Simulation summary

the reaction HCOOH* → COOH* + H* on Ir(211) precovered with 1.6 (MeCp) per nm², 1.82 nm² cell
functional: RPBE//rev-vdW-DF2
remark: the clean surface's cell may differ in width; the clean surface's value is doubtful
energy of the transition state less that on the clean surface, both relative to the gas: 0.13 eV

cubic Y2O3 (Ia-3), Ca on Y's site next to F on O's site, charge -1, spin 1/2, on the Y site with 6 O at a mean 2.28 Å, about C1 symmetry, nucleus: Y with 5 O at 2.22 to 2.33 Å and 1 F at 2.42 Å, 4.0 Å from the atom with the most spin
functional: DD-PBE0 on HSE06 geometries
remark: hardly checked against measurements for such a metal; the orbital term is left out, and may be large; the isotropic part lacks core polarization
isotropic ⁸⁹Y hyperfine coupling a: -33.3 MHz
axial ⁸⁹Y hyperfine coupling b (A∥ = a + 2b): -3.52 MHz